Computed values

- Fe64InSi63 (space group #221): r2SCAN volume 10.2 Å³ per atom
- TiMo3B4 (space group #38): r2SCAN magnetic moment 0.00 μB/atom
- Th2Mn12P7 (space group P-6), (10-10) surface: r2SCAN adsorption energy of intact NH3 (r²SCAN) -1.01 eV
- ThNi5 (space group #191), (11-20) surface plane: r2SCAN γ_surf 2.17 J/m2